Computed values

W diffusion along the coincidence interface of Mo(001) with TiN(001), commensurate 8:9 interface supercell, rotated 45°, TiN strained -0.7%/-0.7%
functional: PBEsol
remark: the same calculation in r2SCAN missed its lab check; an idealized interface
migration barrier of the pair of substitutional W and a vacancy on Mo sites (along [010]): 1.98 eV
migration barrier of the pair of substitutional W and a vacancy on Mo sites (along [-100]): 1.98 eV
migration barrier of the W interstitial or interstitialcy (along [010]): 2.00 eV
migration barrier of the W interstitial or interstitialcy (along [-100]): 2.00 eV

W migration along a Σ3 [1-10](112) symmetric tilt boundary of bcc-Mo
functional: r2SCAN
remark: this method missed its lab check
migration barrier of the pair of substitutional W and a vacancy on Mo sites (along [1-10]): 1.61 eV
migration barrier of the pair of substitutional W and a vacancy on Mo sites (along [11-1]): 1.33 eV